Calculated properties

CuWMoAl (space group F-43m)
functional: DFT-r2SCAN
phonon-limited resistivity at 300 K: 14.0 μΩ cm